DFT results

r2SCAN molecular dynamics gives the recoil ejection of N from the surface of structurally rearranged amorphous Si3N4 surface bearing NH2 and NH groups (single trajectory, N bonded to 3 Si atoms of the slab and 2.80 Å lower than the highest atom, given 11.79 eV of kinetic energy along the outward normal, 1.16 nm² supercell, T = 0 K) (remark: a learned potential made the glass) a normal translational energy E_n of N at time 4.35 fs of 9.66 eV, a normal translational energy E_n of N at time 9.57 fs of 5.29 eV, a normal translational energy E_n of N at time 17.35 fs of 1.92 eV, a normal translational energy E_n of N at time 27.85 fs of 1.08 eV, a normal translational energy E_n of N at time 41.35 fs of 0.79 eV and a normal translational energy E_n of N at time 57.85 fs of 0.67 eV.